Calculated properties

We ran HSE06 on O5 Os2 P1 [I4₁/amd, no. 141] and found that its computed Eg is 0.0 eV.